Formula & Symmetry & Functional & Result \\
\hline
ScTaO4 & I-4m2 & GGA-PBE & second-order elastic constant C$_{33}$ 184.2 GPa; second-order elastic constant C$_{44}$ 36.17 GPa; harmonic mean of the directional hole effective masses 1.922 m_0 \\
Li$_2$SrMgP$_2$O$_8$ & #147 & GGA-PBE & second-order elastic constant C$_{33}$ 144.3 GPa; second-order elastic constant C$_{44}$ 55.21 GPa; Poisson's ratio (Voigt–Reuss–Hill average) 0.253; speed of sound (longitudinal, polycrystalline) 6.848 km/s; polycrystalline transverse sound velocity 3.939 km/s; Debye characteristic temperature from elastic data 585.5 K \\
Ga$_{3}$PAs$_{2}$ & I$\bar{4}$m2, tetragonal & GGA-PBE & second-order elastic constant C$_{33}$ 107.0 GPa; second-order elastic constant C$_{44}$ 54.96 GPa; Poisson's ratio (Voigt–Reuss–Hill average) 0.226; Vickers hardness predicted by an empirical model 6.636 GPa; speed of sound (longitudinal, polycrystalline) 5.115 km/s; polycrystalline transverse sound velocity 3.042 km/s \\
BAlP$_{2}$ & P$\bar{4}$m2, tetragonal & GGA-PBE & second-order elastic constant C$_{33}$ 230.5 GPa; second-order elastic constant C$_{44}$ 89.16 GPa \\